Simulation summary

SrCuIn (C2/m)
functional: HISS
average DOS within approximately ±0.2 eV of the Fermi level: 0.391 states/eV per atom

TiAuB (P-3m1)
functional: HISS
average DOS within approximately ±0.2 eV of the Fermi level: 0.283 states/eV per atom

Ti₂SiGe (Pmmm)
functional: HSE06
average DOS within approximately ±0.2 eV of the Fermi level: 0.337 states/eV per atom
Fermi velocity averaged over the Fermi surface: 4.910 10⁵ m/s

Zn₄AuCu (P4/mmm)
functional: rev-vdW-DF2
average DOS within approximately ±0.2 eV of the Fermi level: 0.254 states/eV per atom

CuNi₂Co₃ (P4/mmm)
functional: r²SCAN
average DOS within approximately ±0.2 eV of the Fermi level: 0.574 states/eV per atom
spin polarisation in the vicinity of the Fermi level: -56.41 %
largest atomic spin magnetic moment: 1.991 Bohr magnetons

HfSnSe₂Te₂ (P3m1)
functional: LDA
average DOS within approximately ±0.2 eV of the Fermi level: 0.276 states/eV per atom

BaGa3Cd (I4mm)
functional: PBEsol
average DOS within approximately ±0.2 eV of the Fermi level: 0.427 states/eV per atom

V₃P (Pm-3n)
functional: r²SCAN
average DOS within approximately ±0.2 eV of the Fermi level: 0.605 states/eV per atom

NiSn (P6₃/mmc), -0.75% uniaxial strain along [0001]
functional: HSEsol
average DOS within approximately ±0.2 eV of the Fermi level: 0.371 states/eV per atom
Fermi velocity averaged over the Fermi surface: 9.882 10⁵ m/s
strain energy: 0.572 meV atom⁻¹
applied uniaxial stress (σ > 0 for tension): -1.218 GPa

YAuZnAl₂ (I4mm), on the lattice of YCuZnAl2
functional: HSE06
average DOS within approximately ±0.2 eV of the Fermi level: 0.294 states/eV per atom

SrFeF₆ (R-3)
functional: r²SCAN+rVV10
remark: doubtful: the average over energy may be far from the value at the Fermi level itself, and can even change the other way
average DOS within approximately ±0.2 eV of the Fermi level: 0.628 states/eV per atom

Ca2ScC3 (Immm), on the lattice of Ca2ScO3
functional: HSE06
average DOS within approximately ±0.2 eV of the Fermi level: 0.582 states/eV per atom